{"compound": "Mg3ScAg4", "space_group": "P4/mmm", "system": "P4/mmm order with 50% unlike pairs", "method": "PBE", "density [g/cm³]": 5.997, "mean distance to the nearest neighbour [Å]": 2.906}